Calculated properties

Bi4Pd3NiZr4 (Fmm2, No. 42) / SevenNet-0 (machine-learned potential) (remark: doubtful: it includes the strain energy of another functional's geometry) / ΔH_mix relative to ZrNiBi (Pmma) and ZrPdBi (Pmma): 8.614 meV atom⁻¹